chalcopyrite ZnSiAs2, temperature: 300 by r2SCAN meta-GGA → largest eigenvalue of κ_lat (r2SCAN, phonon BTE, T = 300 K) 22.58 W/(m K), r2SCAN-BTE orientationally averaged lattice thermal conductivity at 300 K in the isotopically pure limit 22.92 W/(m K), four-phonon scattering rate of heat-carrying phonons normalized to their total rate at 300 K (Boltzmann equation, r2SCAN functional) 9.2 %, r2SCAN BTE mean free path Λ50 at 50% thermal conductivity accumulation at 300 K 255.7 nm, lattice contribution to the thermal conductivity along a at 300 K (Boltzmann transport, r2SCAN functional) 22.58 W/(m K), lattice thermal conductivity along the b axis at 300 K (BTE, r2SCAN) 22.58 W/(m K); vs experiment: thermal conductivity 14 W/(m K) (298 K)
rhombohedral Sn4Sb (No. 166) by r2SCAN meta-GGA → B0 50 GPa
tetragonal Au4ZrHf (No. 123), (111)-oriented surface by r2SCAN meta-GGA → surface energy σ 1.48 J m-2
monoclinic InZn2AuSb8 (No. 4) by HSE06 hybrid DFT → calculated lowest direct bandgap 0.54 eV
monoclinic Zr2Hf7Mg5N14 (No. 12), (10-1)-oriented surface by r2SCAN meta-GGA → work function Φ 2.09 eV
Ba3SrBi3 (R3c) by r2SCAN+rVV10 → net magnetic moment μ 0.00 μB per atom
rhombohedral GaGe2As (No. 160) by r2SCAN+rVV10 → B0 73 GPa
monoclinic AuPO4 (No. 15) by r2SCAN meta-GGA → modulus of rigidity 19 GPa, E 47 GPa
tetragonal TiSrLi2Se4 (No. 121) by r2SCAN meta-GGA → enthalpy of formation -1.57 eV/atom
tetragonal IrLaBa3 (No. 123) by r2SCAN meta-GGA → volume per atom 47.0 Å³/atom
trigonal In9S10 (No. 164) by r2SCAN meta-GGA → ρ 4.58 g cm⁻³, energy above the convex hull of competing phases 23 meV/atom, crystal binding energy relative to isolated atoms 3.38 eV/atom, total density of states (TDOS) at EF 0.05 per eV per atom
monoclinic Hg2TeF5 (No. 8), wavelength: 633, thickness: 10 by r2SCAN meta-GGA → a* (redness/greenness) -1, b* component in CIE L*a*b* color space 31, C*ab 31, flat-surface absorptance averaged over the solar spectrum 59 %, visible light transmittance of a film 10 nm thick 96 %, energy width of the hyperbolic regime 1.76 eV
tetragonal Rh2ThLi (No. 123), spin-orbit: if heavy by the Boltzmann equation for a metal (on r2SCAN's electron-phonon coupling, with PBEsol's spin-orbit correction) → phonon-limited electrical resistivity at 300 K (r2SCAN, including any spin-orbit correction) 13.32 uOhm cm, electrical resistivity due to phonon scattering at 300 K in the direction of highest conductivity (r²SCAN plus any spin-orbit coupling correction) 11.77 uOhm cm, ρ_max/ρ_min over directions (r2SCAN, SOC-corrected where applicable) 1.54, r2SCAN electron mean free path at 300 K, including any spin-orbit correction 11.8 nm, electron Drude lifetime τD at T = 300 K from r2SCAN, with spin–orbit correction if any 15.1 fs, r2SCAN square-wire resistivity ρ (w = 8 nm, T = 300 K, any SOC correction included) 20.2 uOhm cm
rhombohedral SnZrTe3 (No. 148) by r2SCAN's bands fitted to HSE06's (with spin-orbit coupling) → HSE06+SOC band gap of the bands used 0.37 eV
tetragonal CuBO2 (No. 122) by r2SCAN+U → volume per atom 8.1 Å³/atom
cubic InFe3O6 (No. 206), temperature: 300, grain: 50 by Boltzmann equation in r2SCAN+U (remark: without scattering by spins) → Tr(κph)/3 at 300 K from the phonon Boltzmann equation at the r2SCAN+U level 6.27 W/(m K), smallest principal value of the lattice thermal conductivity tensor at 300 K from the Boltzmann transport equation with r²SCAN+U 6.27 W/(m K), κ_lat anisotropy ratio (max/min) at 300 K from BTE calculations using r2SCAN with a Hubbard U correction 1.00, mean phonon thermal conductivity κph at 300 K and 50 nm grain size calculated using r2SCAN with a Hubbard U correction 3.1 W/(m K)